Calculated properties

At the r²SCAN level, BePd6Sb2 (space group P-62m) shows a magnitude of C_Q(Sb) of 145 MHz and a highest zero-field quadrupole resonance frequency of the Sb nuclei of 43.5 MHz.
At the r²SCAN level, W2ZnMgN4 (space group P-3m1) shows a magnitude of C_Q(Zn) of 10.4 MHz, a highest zero-field quadrupole resonance frequency of the Zn nuclei of 3.12 MHz, an electric field gradient V_zz at W of -5.78 ×10²¹ V/m² and an electric field gradient asymmetry η at the tungsten nucleus of 0.00.
According to r²SCAN+U, Sr2ScWO6 (space group R-3) has a magnitude of C_Q(O) of 1.13 MHz and a highest zero-field quadrupole resonance frequency of the O nuclei of 0.323 MHz.
At the r²SCAN level, Pd2ScSb (space group I4/mmm) shows a magnitude of C_Q(Pd) of 34.5 MHz, a highest zero-field quadrupole resonance frequency of the Pd nuclei of 10.3 MHz, an electric field gradient V_zz at Sb of 22.1 ×10²¹ V/m², an electric field gradient asymmetry η at the antimony nucleus of 0.00, a magnitude of C_Q(Sb) of 290 MHz and a highest zero-field quadrupole resonance frequency of the Sb nuclei of 87.0 MHz.